* intermediate of the gas-phase ligand exchange ScCp2Cl + Al(CH3)3 → Sc(CH3)Cp2 + Al(CH3)2Cl, on the singlet surface, new bonds made with the old ones still present: ωB97X-D3(BJ) r(Sc–Cl) of the scissile bond 2.53 angstrom, Sc-Cl Mayer bond order (bond broken by the reaction) 0.60, r(Al–C) of the scissile bond 2.06 angstrom, Al-C Mayer bond order (bond broken by the reaction) 0.68, scandium–carbon distance for the bond that the reaction forms 2.47 angstrom, Sc-C Mayer bond order (bond formed by the reaction) 0.49
* gas-phase insertion ScCp2Cl + SiCl2 → Sc(SiCl3)Cp2: ωB97X-D3(BJ) (remark: the bond is only partly broken in the product) Sc–Cl distance in the product (broken bond) 2.64 angstrom, product Mayer bond order for the broken scandium–chlorine bond 0.47, r(Sc–Si) for the bond formed in the product 2.63 angstrom, Mayer bond order of the product's new scandium–silicon bond 0.68, r(Si–Cl) for the bond formed in the product 2.23 angstrom, Mayer bond order of the product's new silicon–chlorine bond 0.76